InGaZnO4 (amorphous), O atom (neighbours Ga at 1.86 Å (which has 4 O), Zn at 1.91 Å (4 O), Zn at 2.10 Å (5 O), Ga at 2.29 Å (5 O); 2.37 Å from the defect) at an O vacancy (charge +2; the missing O was bonded to 2 In, 1 Ga and 1 Zn; nearest metals Ga at 2.2 Å, Zn at 2.4 Å, In at 2.4 Å, In at 3.0 Å and Zn at 3.4 Å) / r²SCAN with a full core hole (remark: such values missed their lab check; a learned potential made the glass) / defect-induced shift of the same atom's O K-edge onset: -0.73 eV / change in oxygen K-edge X-ray absorption centroid energy from that of the same atom without the defect: -0.30 eV